Simulation summary

We ran MACE-MPA-0 (machine-learned potential) on FeTi2CSn (space group P4/mmm) (remark: not the ground state; without LO-TO splitting) and found that its highest zone-center phonon is 652 cm⁻¹.
We ran LDA on B2AsSb (space group P-4m2) ((001) biaxial strain, ε = -1%) (remark: without LO-TO splitting) and found that its highest zone-center phonon is 696 cm⁻¹.
When Al3NiPtCu (space group Amm2) is calculated with PET-OMat-S (machine-learned potential) (remark: without LO-TO splitting), the highest zone-center phonon is 334 cm⁻¹.
When In4GaP4As (space group R3m) is calculated with SevenNet-0 (machine-learned potential) (remark: without LO-TO splitting), the highest zone-center phonon is 332 cm⁻¹.